DFT results

* alpha-quartz O₂Si, pair made of a C-for-O substitution and a K interstitial, charge 0, spin 1/2, about C1 symmetry, nucleus: K with 8 O at 2.48 to 3.01 Å, part of the defect, 4.96 Å from the atom with the most spin: DFT-HSE06 (remark: the isotropic part lacks core polarization) isotropic ³⁹K hyperfine coupling a -0.05 MHz, axial ³⁹K hyperfine coupling b (A∥ = a + 2b) 0.03 MHz